Simulation summary

titanium disilicide [No. 70], V_Si–P complex, 5 Ti and 9 Si around the phosphorus atom by r2SCAN => closest P-Ti contact 2.50 Å, closest P-Si contact 2.54 Å, P–vacancy distance (vacancy on the nearest ideal Si site) 0.03 Å